compound  space group  system  functional  remark  result
SnGe2N4  Imma  -  LDA  -  hole mass (harmonic mean over directions) 0.743 m_e
hafnium(IV) oxide  Pca21  +1% isotropic strain within the (001) plane  PBEsol  -  hole mass (harmonic mean over directions) 1.861 m_e; energy relative to the unstrained cell 3.025 meV/atom; mean in-plane stress, positive in tension 4.697 GPa
MgCdHgSe3  P3m1  +1.6% biaxial strain in the (11-20) plane, other dimensions held  PBEsol+D3(BJ)  -  hole mass (harmonic mean over directions) 0.130 m_e
Sn3SiO8  R-3  -  PBEsol  doubtful: the k-points may have missed a band edge, or a crossing of bands  hole mass (harmonic mean over directions) 3.210 m_e
strontium zirconium trioxide  R3m  -  PBEsol  -  hole mass (harmonic mean over directions) 1.326 m_e
ordered In2Te2.5S0.5  Cm  -  r2SCAN  doubtful  hole mass (harmonic mean over directions) 0.826 m_e
KF  Fm-3m  -  optB88-vdW  doubtful  hole mass (harmonic mean over directions) 2.829 m_e
akimotoite (MgSiO3)  R-3  -  LDA  doubtful  hole mass (harmonic mean over directions) 2.206 m_e